Computed values

gamma-Ca2SiO4 (Pnma) / a calculation of Eu²⁺'s light (r2SCAN+U ΔSCF and a learned potential's force constants) / Eu²⁺ emission bandwidth at 300 K: 327 meV